First-principles data

Task: estimate the r²SCAN result for a Ga atom (bonded to 5 O; 3.59 Å from the defect) at an O vacancy holding one H (charge +1; as H on metal; the missing O was bonded to 1 Ga and 3 Zn; nearest metals Ga at 1.7 Å, Zn at 2.0 Å, Zn at 2.3 Å, Zn at 2.6 Å and Ga at 3.8 Å) in InGaZnO₄ in a low-density amorphous state at 4.75 g/cm³ (remark: not checked against measurements; a learned potential made the glass; without the cell's charged background, about 0.2 eV higher per unit of positive charge; with the core hole its sign may differ).
Answer: initial-state Ga 1s binding-energy shift (relative to its element's mean in the defect-free film) -0.31 eV and initial-state Ga 1s binding-energy shift (relative to the same atom without the defect) 0.16 eV